Computed values

We ran HSE06+SOC on E-phase TiNiSi and found that its Seebeck coefficient S_c of the undoped material at 300 K is -53 μV/K, its Seebeck coefficient S_c of the undoped material at 600 K is -41 μV/K and its Seebeck coefficient S_c of the undoped material at 900 K is -38 μV/K.
We ran r²SCAN+SOC on Sm3AlC in Pm-3m (remark: The undoped crystal's own electrons and holes change the coefficient by 10 μV/K or more up to 10²⁰ per cm³ at 300 K, up to 10²¹ at 600 K and up to 10²¹ at 900 K, and the second set's often at heavier doping and lower temperature too. Those values hang on the overlap, and on giving electrons and holes the same relaxation time. r2SCAN can close a real gap) and found that its intrinsic Seebeck coefficient at 300 K is 11 μV/K, its intrinsic Seebeck coefficient at 600 K is 16 μV/K and its intrinsic Seebeck coefficient at 900 K is 16 μV/K.
We ran HSE06+SOC on Ba₃Ge₂N₂ in No. 11 and found that its zero-doping Seebeck coefficient at 300 K in the third most conductive principal direction is -7 μV/K, its zero-doping Seebeck coefficient at 600 K in the third most conductive principal direction is -13 μV/K and its zero-doping Seebeck coefficient at 900 K in the third most conductive principal direction is -17 μV/K.
When Cu₂CdGeTe₂Se₂ in No. 5 is calculated with HSE06+SOC, the thermopower S (undoped, best-conducting direction, 600 K) is -338 μV/K, the thermopower S (undoped, best-conducting direction, 900 K) is -266 μV/K, the zero-doping Seebeck coefficient at 600 K in the second most conductive principal direction is -369 μV/K, the zero-doping Seebeck coefficient at 900 K in the second most conductive principal direction is -238 μV/K, the zero-doping Seebeck coefficient at 600 K in the third most conductive principal direction is -379 μV/K and the zero-doping Seebeck coefficient at 900 K in the third most conductive principal direction is -188 μV/K.
When Na₂HgPb in No. 216 is calculated with r²SCAN+SOC (remark: The undoped crystal's own electrons and holes change the coefficient by 10 μV/K or more up to 10²⁰ per cm³ at 300 K, up to 10²¹ at 600 K and up to 10²¹ at 900 K, and the second set's often at heavier doping and lower temperature too. Those values, of which some even have their sign reversed, hang on the overlap, and on giving electrons and holes the same relaxation time. r2SCAN can close a real gap. HSE06 gives these bands no gap), the intrinsic Seebeck coefficient at 300 K is -16 μV/K, the intrinsic Seebeck coefficient at 600 K is -32 μV/K and the intrinsic Seebeck coefficient at 900 K is -47 μV/K.
We ran HSE06+SOC on CsPbBr3 in P4/mbm and found that its intrinsic Seebeck coefficient at 900 K is -6 μV/K.
We ran HSE06+SOC on HgCd₃Te₄ in No. 121 and found that its undoped a-axis Seebeck coefficient at 600 K is -511 μV/K, its undoped a-axis Seebeck coefficient at 900 K is -332 μV/K, its Seebeck coefficient S_c of the undoped material at 600 K is -509 μV/K and its Seebeck coefficient S_c of the undoped material at 900 K is -330 μV/K.
When ZnIn2Te4 in I-4 is calculated with HSE06+SOC, the intrinsic Seebeck coefficient at 900 K is -311 μV/K.